UFeSi (uranium iron silicide) (Pnma, no. 62), Co on the Fe site (Co_Fe), substituted fraction x = 1/8
functional: PBEsol
density of states within about 0.4 eV of the Fermi level: 1.539 states/eV per atom
spin polarisation near the Fermi level: 7.60 %
net spin moment of the cell: 3.758 μB
largest spin moment on one atom: 0.530 μB

HCuTlSeO5 (P21/m)
functional: HSE06
remark: not the ground state
computed gap between filled and empty levels: 3.622 eV
largest spin moment on one atom: 0.780 μB

Ti3Si5C8 (P3m1, no. 156)
functional: HSE06
computed widest gap near the Fermi level: 1.388 eV
computed gap between filled and empty levels: 1.388 eV

PtNi3O6 (R3), neutral Pt-on-Ni antisite (site 2 of 3), 40-atom cell
functional: r2SCAN
net spin moment of the cell: 4 μB
largest spin moment on one atom: 1.636 μB